At the B3LYP-D4/C-PCM with 12 explicit outer waters level, aqueous [RuF4(OH)(H2O)]⁻ (octahedral, triplet) shows a Ru–F bond length (avg.) of 1.940 angstrom, an average Ru–O distance to the hydroxo ligands of 1.926 angstrom, a mean ruthenium–oxygen distance for inner-sphere water ligands of 2.066 angstrom, a total number of HBs donated to the outer solvating waters of 3 and a no. of H-bonds accepted from outer H₂O of 7. At the B3LYP-D4/C-PCM with 12 explicit outer waters level, aqueous [RuOF3(OH)(H2O)] (octahedral, singlet) (remark: a closed shell was kept, though an open one is lower) shows a Ru–F bond length (avg.) of 1.930 angstrom, an average Ru–O(oxo) bond length of 1.626 angstrom, an average Ru–O distance to the hydroxo ligands of 1.836 angstrom, a mean ruthenium–oxygen distance for inner-sphere water ligands of 2.148 angstrom, a total number of HBs donated to the outer solvating waters of 3 and a no. of H-bonds accepted from outer H₂O of 2.